Computed values

Calculations on a Ga atom (bonded to 4 O; 3.87 Å from the defect) (the lower in coupling of 2 such) at an O vacancy holding one H (charge +1; as H on metal; the missing O was bonded to 2 In and 1 Zn; nearest metals Zn at 1.8 Å, In at 2.1 Å, In at 2.1 Å, Ga at 3.3 Å and Zn at 3.5 Å) in amorphous InGaZnO$_4$ quenched at 3 K/ps with r²SCAN (remark: such values missed their lab check; a learned potential made the glass) yield a quadrupole coupling C_Q of ⁷¹Ga of -27.2 MHz and a field-gradient asymmetry η of 0.79.